DFT results

Sr6ScCrB6O18 (space group R-3, #148) | r2SCAN+U (remark: without LO-TO splitting) | highest optical phonon frequency at Γ 1316 1/cm
boron carbide (B13C2) | r²SCAN | mean linear thermal expansivity at 1000 K 6.0 ppm/K | mean linear thermal expansivity at 1300 K 6.2 ppm/K
VZrO4 (space group C2/m, #12), temp. 300 K | r2SCAN+U | frequency below which phonons contribute 50% of κ_L in 100 nm grains 83 1/cm | frequency below which phonons contribute 90% of κ_L in 100 nm grains 334 1/cm
Ga2CoSe4 (space group I-4, #82) | r2SCAN and PBEsol+U (remark: signs depend on the cell's orientation) | piezoelectric stress coefficient e14 0.06 C/m² | piezoelectric stress coefficient e15 0.08 C/m² | piezoelectric stress coefficient e31 0.04 C/m² | piezoelectric stress coefficient e36 0.02 C/m²